At the MACE-MPA-0 (machine-learned potential) level, the (110) surface of rock-salt TiN (space group #225) (d_slab = 10.4 Å) shows a surface energy σ of 2.58 J m⁻². According to DFT-LDA, the (11-20) surface of Al2Mg (space group #164) (d_slab = 7.4 Å) has a surface energy σ of 0.94 J m⁻². Experimentally, In (I4/mmm) has a mean surface energy of 0.63 J/m² (generally measured just below melting point). At the r2SCAN meta-GGA level, the (001) surface of bcc In (d_slab = 5.7 Å) (remark: doubtful: it includes the strain energy of another functional's geometry) shows a surface energy σ of 0.48 J m⁻². According to DFT (PBE), the (010) surface of PtZrSi2 (space group #26) (d_slab = 20.8 Å) (remark: doubtful: it includes the strain energy of another functional's geometry) has a surface energy σ of 2.28 J m⁻². At the DFT (PBE) level, the (110) surface of Al4Pt (space group #87) (d_slab = 8.8 Å) (remark: doubtful: it includes the strain energy of another functional's geometry) shows a surface energy σ of 0.57 J m⁻². According to WC, the (100) surface of ordered InP0.5As0.5 (space group #31) (d_slab = 6.4 Å) (remark: doubtful: it includes the strain energy of another functional's geometry) has a surface energy σ of 0.63 J m⁻². At the DFT (PBEsol) level, the (110) surface of VTaC2 (space group #123) (d_slab = 6.5 Å) (remark: doubtful: it includes the strain energy of another functional's geometry) shows a surface energy σ of 1.80 J m⁻². At the EAM (force field) level, the (001) surface of AgTi2 (space group #139) (d_slab = 6.0 Å) shows a surface energy σ of 1.64 J m⁻². At the r²SCAN+rVV10 level, the (010) surface of WVSi4 (space group #65) (d_slab = 11.7 Å) (remark: doubtful: it includes the strain energy of another functional's geometry) shows a surface energy σ of 2.72 J m⁻². At the MS2 level, the (11-20) surface of CuPt-ordered Ga0.5Al0.5As (space group #160) (d_slab = 12.1 Å) (remark: doubtful: it includes the strain energy of another functional's geometry) shows a surface energy σ of 0.81 J m⁻². At the DFT (PBEsol) level, the (001) surface of PdSi (space group #198) (d_slab = 7.2 Å) shows a surface energy σ of 0.77 J m⁻². At the SevenNet-l3i5 (machine-learned potential) level, the (0001) surface of Mn3Ge (space group #194) (d_slab = 4.1 Å) shows a surface energy σ of 1.69 J m⁻². According to r2SCAN meta-GGA, the (110) surface of Sb2AsS2 (space group C2/m) (7.3 Å film) (remark: doubtful: it includes the strain energy of another functional's geometry) has a surface energy σ of 0.29 J m⁻². At the SevenNet-0 (machine-learned potential) level, the (100) surface of SrCu2O3 (space group Pmmn) (6.0 Å film) (remark: doubtful) shows a surface energy σ of 0.75 J m⁻². According to MACE-MPA-0 (machine-learned potential), the (100) surface of In4K (space group #139) (d_slab = 4.9 Å) has a surface energy σ of 0.37 J m⁻². At the DFT (PBEsol) level, the (11-20) surface of hexagonal WN (space group #187) (d_slab = 7.1 Å) shows a surface energy σ of 2.13 J m⁻². According to DFT (PBEsol), the (11-20) surface of Ca2P (space group #166) (d_slab = 14.6 Å) (remark: doubtful: it includes the strain energy of another functional's geometry) has a surface energy σ of 0.69 J m⁻². At the DFT-LDA level, the (100) surface of rutile-type RhO2 (d_slab = 6.7 Å) (remark: doubtful: it includes the strain energy of another functional's geometry) shows a surface energy σ of 2.06 J m⁻². Measurements on SiC (hexagonal, P63mc) find a mean surface energy of 3 J/m². At the DFT (PBE) level, the (10-10) surface of SiC (space group #194) (d_slab = 7.4 Å) (remark: doubtful: it includes the strain energy of another functional's geometry) shows a surface energy σ of 2.95 J m⁻². At the DFT (PBE) level, the (10-10) surface of HfN (space group #194) (d_slab = 8.2 Å) shows a surface energy σ of 2.03 J m⁻². According to PET-OMat-S (machine-learned potential), the (11-20) surface of SrBi2O6 (space group P-31m) (5.6 Å film) has a surface energy σ of 0.85 J m⁻². At the r2SCAN meta-GGA level, the (11-20) surface of Ag2Cu2Al (space group R3m) (8.4 Å film) (remark: doubtful: it includes the strain energy of another functional's geometry) shows a surface energy σ of 1.11 J m⁻². According to PET-OMat-S (machine-learned potential), the (110) surface of half-Heusler PtMnSb (d_slab = 8.7 Å) has a surface energy σ of 0.98 J m⁻². At the Stillinger-Weber (force field) level, the (10-10) surface of Zn3Cd3TeS2Se3 (space group #157) (d_slab = 6.3 Å) shows a surface energy σ of 0.87 J m⁻². At the MACE-MPA-0 (machine-learned potential) level, the (110) surface of TaO2 (space group #141) (d_slab = 7.1 Å) shows a surface energy σ of 1.54 J m⁻². According to EAM (force field), the (11-20) surface of AlCuNi (space group #156) (d_slab = 6.7 Å) has a surface energy σ of 1.50 J m⁻². At the PET-MAD-S 1.6 (machine-learned potential) level, the (101) surface of CuO (space group #131) (d_slab = 5.0 Å) shows a surface energy σ of 0.67 J m⁻². According to vdW-DF-cx, the (110) surface of ordered Hf0.5Zr0.5O2 (space group #88) (d_slab = 5.4 Å) (remark: doubtful: it includes the strain energy of another functional's geometry) has a surface energy σ of 2.02 J m⁻². According to r2SCAN meta-GGA, the (11-20) surface of Cr3TaCN3 (space group P3m1) (5.5 Å film) (remark: doubtful) has a surface energy σ of 2.44 J m⁻². According to PET-OMat-S (machine-learned potential), the (110) surface of PdPtFe2 (space group #47) (d_slab = 4.3 Å) has a surface energy σ of 1.64 J m⁻². Measurements on Ag (Fm-3m) find a mean surface energy of 1.1 J/m² (solid-vapour, at the melting point). At the SevenNet-0 (machine-learned potential) level, the (0001) surface of 2H-Ag (d_slab = 9.6 Å) shows a surface energy σ of 0.73 J m⁻². At the DFT (PBE) level, the (100) surface of NbVO4 (space group #119) (d_slab = 3.9 Å) (remark: doubtful: it includes the strain energy of another functional's geometry) shows a surface energy σ of 0.56 J m⁻².